Simulation summary

## stannite Cu2HgGeS4 (I-42m), Cd substituting for Cu, 1 in 8
DFT (r2SCAN) results
lattice constant a: 5.610 Å
lattice constant c: 10.46 Å
mean distance from the doped site to its 4 nearest neighbours: 2.529 Å
change in volume per atom: 3.382 %

## YAsO (Cm, monoclinic), point defect Cl_O, 1/10 substitution
rev-vdW-DF2 results
remark: doubtful: it includes the strain energy of another functional's geometry
substitution energy: 4.0 eV

## Y3CuSiSe7 (P6_3, hexagonal), point defect Sb_Se (site 2 of 3), 1/14 substitution
hybrid DFT (HSE06) results
computed widest gap near the Fermi level: 1.660 eV
computed gap between filled and empty levels: 0.000 eV

## BiNiF6 (R-3, rhombohedral), point defect Zn_Ni, 1/4 substitution
hybrid DFT (HSE06) results
remark: doubtful: it includes the strain energy of another functional's geometry
substitution energy: -0.1 eV